PBEsol on r²SCAN+rVV10 geometries run on perovskite-type BaTiO3 in which cerium replaces 1 of the titanium atoms in 8 formula units, space group R3m, zero stress, pseudocubic axes with a ≤ b ≤ c (remark: not checked against measurements) finished: mean Born dynamical charge of cerium in the a direction = 6.23 e, average Born effective charge of Ce along the b axis = 6.23 e, average c-axis Born charge of cerium = 6.23 e, mean Born dynamical charge of oxygen in the a direction = -2.85 e, average Born effective charge of O along the b axis = -2.85 e, average c-axis Born charge of oxygen = -2.85 e